DFT results

[r2SCAN+rVV10] AcBbA BcCaB-stacked α-In₂Se₃ bilayer with the fourfold-coordinated sides facing inward, stacking listed bottom to top, anions in uppercase (remark: not checked against measurements; a layer's own planes slip at some shifts, so it may keep its form only by symmetry): VB maximum at 0.30 of the Γ-to-M segment (upper vacuum level set to zero) = -6.703 eV, VBM weight on layer 1 from the bottom = 32 %, VBM weight on layer 2 from the bottom = 68 %, CBM energy at the Γ point referenced to the top-surface vacuum level = -5.773 eV, wavefunction weight on layer 1 from the bottom at the conduction band edge E_c = 48 %, wavefunction weight on layer 2 from the bottom at the conduction band edge E_c = 52 %
[r2SCAN meta-GGA] amorphous InGaO_x (In/Ga = 2/1), O atom (bonded to 3 In and 1 Ga; 3.04 Å from the defect) at an O vacancy (charge +2; the missing O was bonded to 1 In and 2 Ga; nearest metals Ga at 2.1 Å, In at 2.4 Å, Ga at 2.6 Å, In at 3.3 Å and In at 3.3 Å) (remark: not checked against measurements; a learned potential made the glass; without the cell's charged background, about 0.2 eV higher per unit of positive charge; with the core hole its sign may differ): initial-state O 1s binding energy relative to the average for oxygen in the defect-free film = 0.41 eV, defect-induced initial-state shift in the O 1s binding energy of the same atom = 0.11 eV
[rev-vdW-DF2] hydroxylated α-cristobalite SiO₂(101) (single silanols, 4.9 OH/nm²), band of the C-C stretch of CH3 bonded to C (mixed with the rock of CH3 bonded to C; 2 modes per cell) at the reacting site after the step O-H* + Mo(NtBu)2(NMe2)2 → O-Mo(NtBu)2(NMe2)* + HNMe2, 1.6 nm² surface cell (remark: not checked against measurements; the product may have lower forms): infrared band strength per cell for out-of-plane polarisation = 0.7 km/mol
[r2SCAN+rVV10] amorphous SiOCN network in which 11% of the atoms are hydrogen (simulation cell Si₄₀O₄₀N₁₈C₁₀H₁₄), reaction Si-N + HF → Si-F + H-N of one molecule with one Si-N bond, single site picked for low TS energy, d(Si–N) = 1.73 Å, attacked Si coordination 2 O + 1 N + 1 C, leaving N coordination 3 Si, ∠Si–N–Si = 107° and 135° from that bond (remark: barely checked against measurements; the glass is a bond-switching model; probably about 0.2 eV too low, to judge by coupled cluster on molecules; the highest of 2 saddles; the attacked bond doesn't fully break): TS energy (relative to the isolated molecule and bare glass) = 0.02 eV, E_act with respect to the molecule's most favorable state next to the bond = 0.66 eV
[PBEsol + a wind-force scattering model] Al3 Ir1 in P6₃/mmc, hop of a host Al atom into an adjacent Al vacancy, Al(2b) → Al(4f) jump, 2.8 Å, fractional vector (0.67, 0.33, -0.17) (remark: the same calculation in r2SCAN missed its lab check; the lattice has imaginary phonons in one or more functionals; its sign is often wrong in transition metals; the jump passes through an intermediate minimum): electromigration wind-force coefficient K, Z*_wind × ρ, with j parallel to the jump vector (negative = force in the direction of electron flow) = -42 μΩ·cm
[r2SCAN meta-GGA] amorphous In-Ga-Zn oxide (In:Ga:Zn = 3:1:1), 11 non-hydroxyl O atoms (those within 4 Å of the defect) at interstitial H (charge -1; as a hydroxyl; nearest metals In at 2.5 Å, In at 2.6 Å, In at 2.7 Å, Zn at 2.8 Å and In at 2.8 Å) (remark: not checked against measurements; a learned potential made the glass; metals trap two of the electrons, and in HSE06 such forms are almost never as stable as charge +1; includes a lasting rearrangement of the glass; without the cell's charged background, about 0.2 eV higher per unit of positive charge): mean initial-state O 1s core-level shift (CLS) in binding energy vs. the same atoms without the defect = -0.09 eV
[r2SCAN+rVV10] Li and Si co-doped wurtzite AlN (8.33% and 16.7% of cation sites, respectively), unstressed, disorder represented by a single Al₃₆Si₈Li₄N₄₈ quasirandom cell: ECN of N = 3.8, mean bond length of nitrogen atoms = 1.860 Å
[r2SCAN meta-GGA] a-In–Ga–Zn–O with cation ratio In:Ga:Zn = 2:2:1, In atom (bonded to 5 O and 1 H; to 6 O without the defect; 2.00 Å from the defect) at interstitial H (charge -1; as H on metal; nearest metals In at 1.9 Å, In at 2.0 Å, Ga at 2.6 Å, Ga at 3.1 Å and In at 3.1 Å) (remark: such values missed their lab check, which had only other elements; a learned potential made the glass; usually not the lowest form at this charge): ¹¹⁵In quadrupolar coupling constant C_Q = -197 MHz, EFG tensor asymmetry = 0.19
[r2SCAN + Boltzmann transport with a constant mean free path] Al2 Ni1 Y1 in Cmcm, r²SCAN meta-GGA geometry, axes labelled b, c, a from longest to shortest (remark: not checked against measurements): transverse orbital magnetoresistance Δρ/ρ at Bλ = 100 T nm (averaged over three axes) = 0.83 %, transverse orbital magnetoresistance Δρ/ρ at Bλ = 1000 T nm (averaged over three axes) = 22 %, orbital LMR at B × MFP = 100 T nm (mean of three axes) = 0.26 %, orbital LMR at B × MFP = 1000 T nm (mean of three axes) = 6.9 %
[PBEsol on rescaled r2SCAN geometries] Ru in P6₃/mmc, unsupported (0001) film with a thickness of 1.07 nm, made, 5 atomic planes, ordered array of 7.9 Cl adatoms per nm² on the upper surface (remark: this method missed its lab check on elements' work functions): (Φ_top + Φ_bottom)/2 = 5.02 eV
[PBE0-D3(BJ)/SMD//B3LYP-D4] aqueous cleavage of the Ge-H bond of GeH(GeH3)2-H (a cluster model of germanium) by HF with HCl, extra explicit H2O: 3, etchant: 1 mol/L, preassociated, pathway: direct, no adduct (remark: this method missed its lab check): Gibbs free energy of the reactant complex relative to the separated reactants at 25 °C = 30.7 kJ/mol, activation free energy ΔG‡ for Ge–H scission with Ge–F bond formation and 3 H transfers at 25 °C (referenced to infinitely separated reactants) = 118.0 kJ/mol, free energy of the product complex with respect to the isolated reactants at 25 °C = 27.6 kJ/mol
[PBEsol ΔSCF on r2SCAN+rVV10 geometries] hydroxylated (0001) slab of wurtzite ZnO (bridging OH: 5.6 nm⁻²), surface O atom (bonded to H and Zn, and to Mo of the adsorbate; 0.7 Å above the adsorbate-free surface's top heavy atom) beside the adsorbed product of the step O-H* + MoO2Cl2 → O-MoO2Cl* + HCl, at a coverage of 0.92/nm² (remark: its lab check passed, but had no case like this; the slab has an unscreened polarization field; the slab's own field lowers the top's lines by roughly 0.2 eV against the substrate's; the product may have lower forms): O 1s core-level binding energy (CLBE, from the surface's pre-adsorption vacuum level, aligned to one measured peak) = 535.49 eV, binding energy offset of the oxygen 1s photoemission peak from the substrate's own peak = 1.97 eV
[ωB97X-D3(BJ)] gaseous MgCl⁺, singlet, cation of: magnesium monochloride: R_Mg–Cl = 2.103 Å
[r2SCAN+rVV10] Si(001)-(2×1):H with non-rebonded SB steps, reaction GeH4(g) + H* → GeH3* + H2(g) (exchange with a surface group; the molecule's Ge atom gives one of its own H atoms to the leaving group, and takes the surface's) at a surface Si atom at a step's edge, 4.73 nm² supercell (remark: the saddle covers only part of the step): ΔZPE‡ (transition state minus adsorbed state) = -0.12 eV, zero-point vibrational energy (ZPVE) correction to the TS energy, relative to the separated reactants = -0.09 eV
[RPBE] bcc W(110) / D023 Al3Zr(114) junction, from bottom to top, interface supercell of 16:2 surface cells, strain no more than 1.6%, close-packed rows 15° off those of the crystal before (remark: the same calculation in r2SCAN missed its lab check; an idealized interface): work of adhesion between lower W and upper Al₃Zr = 3.27 J/m²
[CCSD(T)//ωB97X-D3(BJ)] WF₂ + F⁻ channel of DEA to gaseous WF₃ (remark: not checked against measurements; a ground state's spin is unsure): E_th (thermochemical, 0 K) = 1.87 eV